At the scalar-relativistic r²SCAN level, the As + Cd system (two neutral atoms in free space) (lowest electronic state found, spin-unrestricted) shows a ⟨S^2⟩ at 2.2 Å separation of 0.76, a ⟨S^2⟩ at 2.4 Å separation of 3.76 and a ⟨S^2⟩ at 2.6 Å separation of 3.77. At the scalar-relativistic r²SCAN level, the N + Sr system (two neutral atoms in free space) (lowest electronic state found, spin-unrestricted) shows a ⟨S^2⟩ at 1.6 Å separation of 0.76, a ⟨S^2⟩ at 1.8 Å separation of 0.76 and a ⟨S^2⟩ at 2 Å separation of 0.76. According to scalar-relativistic r²SCAN, the Ar + Co system (two neutral atoms in free space) (lowest electronic state found, spin-unrestricted) has a ⟨S^2⟩ at 1.8 Å separation of 1.31, a ⟨S^2⟩ at 2 Å separation of 3.76, a ⟨S^2⟩ at 2.2 Å separation of 3.76, a ⟨S^2⟩ at 2.4 Å separation of 3.76, a ⟨S^2⟩ at 2.6 Å separation of 3.76 and a ⟨S^2⟩ at 2.8 Å separation of 3.76. At the scalar-relativistic r²SCAN level, the Sc + I system (two neutral atoms in free space) (lowest electronic state found, spin-unrestricted) shows a ⟨S^2⟩ at 0.6 Å separation of 0.00, a ⟨S^2⟩ at 0.7 Å separation of 0.00, a ⟨S^2⟩ at 0.8 Å separation of 0.00, a ⟨S^2⟩ at 0.9 Å separation of 0.00, a ⟨S^2⟩ at 1 Å separation of 0.00 and a ⟨S^2⟩ at 1.1 Å separation of 6.01. At the scalar-relativistic r²SCAN level, an isolated pair of neutral Kr and Ir atoms (lowest electronic state found, spin-unrestricted) shows a ⟨S^2⟩ at 0.35 Å separation of 3.86, a ⟨S^2⟩ at 0.4 Å separation of 0.75, a ⟨S^2⟩ at 0.45 Å separation of 0.76, a ⟨S^2⟩ at 0.5 Å separation of 0.76, a ⟨S^2⟩ at 0.6 Å separation of 0.75 and a ⟨S^2⟩ at 0.7 Å separation of 0.75. According to scalar-relativistic r²SCAN, the Sb + Ba system (two neutral atoms in free space) (lowest electronic state found, spin-unrestricted) has a ⟨S^2⟩ at 2.4 Å separation of 0.76 and a ⟨S^2⟩ at 2.6 Å separation of 0.76. At the scalar-relativistic r²SCAN level, the Cu + As system (two neutral atoms in free space) (lowest electronic state found, spin-unrestricted) shows a ⟨S^2⟩ at 2 Å separation of 2.01. According to scalar-relativistic r²SCAN, the Mn + In system (two neutral atoms in free space) (lowest electronic state found, spin-unrestricted) has a ⟨S^2⟩ at 0.7 Å separation of 0.00, a ⟨S^2⟩ at 0.8 Å separation of 0.00, a ⟨S^2⟩ at 0.9 Å separation of 0.26, a ⟨S^2⟩ at 1 Å separation of 6.02, a ⟨S^2⟩ at 1.1 Å separation of 6.02 and a ⟨S^2⟩ at 1.2 Å separation of 3.19.